Computed values

formula & symmetry & method & remark & highest phonon wavenumber at q = 0 (without LO–TO splitting) [cm^-1] \\
\hline
monoclinic MgPSe2S & C2/m & r2SCAN+rVV10 & without LO-TO splitting & 559 \\
rhombohedral Nb3LaSr3O12 & R3 & r2SCAN & without LO-TO splitting & 839 \\
monoclinic Cu2AgTeO6 & C2/c & r2SCAN & has imaginary modes; without LO-TO splitting & 678 \\
hexagonal Al2W & P6_422 & r2SCAN & has imaginary modes; without LO-TO splitting & 380 \\
orthorhombic cesium tetrachlorocuprate & Pnma & r2SCAN+rVV10 & without LO-TO splitting & 302 \\
orthorhombic CuErS2 & Pnma & r2SCAN & without LO-TO splitting & 371 \\
MgGa2SnAs4 & I-42m & r2SCAN+rVV10 & without LO-TO splitting & 330 \\
rhombohedral VCrMn2Se6 & R3 & r2SCAN & without LO-TO splitting & 240 \\
monoclinic Na2C2O4N8·3H2O & C2 & r2SCAN & without LO-TO splitting & 3701 \\
monoclinic bismuth scandate & C2/c & r2SCAN & without LO-TO splitting & 662 \\
monoclinic Ho3LiGe2O8F2 & C2/c & r2SCAN & without LO-TO splitting & 796 \\
tetragonal ZrPbO4 & I4_1md & r2SCAN & without LO-TO splitting & 730 \\
hexagonal BaBr2 & P-62m & r2SCAN+rVV10 & without LO-TO splitting & 145 \\
trirutile MoCr2O6 & - & r2SCAN+U & without LO-TO splitting & 811 \\
tetragonal HgCu2SiSe4 & I-42m & r2SCAN & without LO-TO splitting & 404 \\
monoclinic TiMn2S4 & C2/m & r2SCAN & without LO-TO splitting & 356 \\